ordered Al0.25In0.25Ga0.5Sb0.75As0.25 (Pm) by HSE06 (remark: doubtful: it includes the strain energy of another functional's geometry) → ΔE_mix vs. Pm AlInGa2Sb4 and Pm AlInGa2As4 32.28 meV per atom